Calculations on Ag substituting for Ni (site 4 of 5) in PtNi7Ge8 (Cm) (1 in 14) with r2SCAN+rVV10 yield a density of states within about 0.4 eV of the Fermi level of 0.320 states/eV per atom.